First-principles data

Within PBEsol on r²SCAN+rVV10 geometries, an m-HfO2 (-111) slab in vacuum (P21/c, 6 cation layers) (2 Hf of the second cation layer replaced by In, with 1 O vacancy, per 44 Å² cell, no adsorbates) (remark: the same calculation in r2SCAN+rVV10 missed its lab check) is found to have a segregation energy from the film's middle (negative if favorable) of -0.057 eV per In.